First-principles data

At the PBEsol level, cubic IrPS (space group P213, no. 198) (uniaxial strain ∥ [001]: +1.2%) (remark: without LO-TO splitting) shows a highest phonon wavenumber at q = 0 (without LO–TO splitting) of 466 1/cm.